DFT results

Ca₈Mg₈Ti₃Si₅O₃₂ (space group Pm) | r²SCANh | volume: 12.4 Å³/atom
NaSr₃BiO₆ (space group R3̄c) | r2SCAN | net magnetic moment: 0.00 μB/atom